We ran HSEsol on a (100) slab of Ti₂Ag [I4/mmm, tetragonal] (d_slab = 7.3 Å) and found that its computed band gap is 0.00 eV.

When the (100) surface of Ag2GeSSe2 [Cmc21] (6.1 Å film) is calculated with hybrid DFT (HSE06), the computed band gap is 2.18 eV.

When NiCuAl2 [P4/mmm] is calculated with hybrid DFT (HSE06), the computed band gap is 0.00 eV.

We ran DFT (r2SCAN) on the (010) surface of Y2CrMoCSi2 [Cm] (3.7 Å film) and found that its computed band gap is 0.00 eV.